Simulation summary

α-cristobalite SiO2(101) with 4.9 single silanols per nm², C atom (in a molecule with no bond to the surface; bonded to 3 H and C; C-C 1.52 Å) of intact adsorbed Hf(NEtMe)4, coverage 0.61 per nm² / r2SCAN ΔSCF on r2SCAN+rVV10 geometries (remark: not checked against measurements; at best metastable, as a reacted form is lower) / C 1s core-level shift vs. C bound to 3 H and another C in gas-phase TEMAH: 0.31 eV / initial-state part of the C 1s shift (relative to C bonded to 3 H and C in gaseous Hf(NEtMe)4): 0.85 eV / final-state (screening) part of the C 1s shift (relative to C bonded to 3 H and C in gaseous Hf(NEtMe)4): -0.54 eV